Calculated properties

formula, system, theory, remark, "log10 of the equilibrium fractional coverage by the intact molecule at 250 °C, ignoring reactions"
amorphous SiO2 with 4.1 OH per nm², "tetrakis(dimethylamido)hafnium adsorbed on a full inhibitor layer of butylphosphonic acid (bound by BuPO3H2 + OH* → PC4H10O3* + H2O; 3.4 per nm²), less one molecule per cell,, 1.45 nm² cell, gas at 10 Pa", transition-state theory on optB88-vdW//r²SCAN+rVV10, not checked against measurements; one patch of a glass that a learned potential made; the slab has a lower form; with estimated vibrations, -2.3
"amorphous Si3N4 with 4.3 NH2 and 4.3 NH per nm², carrying the product of N-H* + Mo(NMe2)4 → N-Mo(NMe2)3* + HNMe2", "H2 adsorbed, 1.16 nm² periodic slab, gas held at 10 Pa", transition-state theory on HSE06-D3(BJ)//r²SCAN+rVV10, not checked against measurements; one patch of a glass that a learned potential made; the reference surface relaxed to a lower form; the slab has a lower form, -12.6
bare Ru(0001) slab, "tetrakis(tert-butoxo)hafnium adsorbed on a full inhibitor layer of (dimethylamino)trimethylsilane (bound by SiMe3(NMe2) → SiC5H14N* + ½ H2; 1.9 per nm²), 1.57 nm² periodic slab, gas held at 10 Pa", transition-state theory on rev-vdW-DF2//r²SCAN+rVV10, not checked against measurements; with estimated vibrations, -16.7
bare W(110) slab, "bis(tert-butylimido)bis(dimethylamido)molybdenum adsorbed on a full inhibitor layer of bis(dimethylamino)dimethylsilane (bound by SiMe2(NMe2)2 → SiC4H12N* + C2H6N*; 1.3 per nm²), 1.48 nm² periodic slab, gas held at 10 Pa", transition-state theory on rev-vdW-DF2//r²SCAN+rVV10, not checked against measurements; with estimated vibrations, -10.4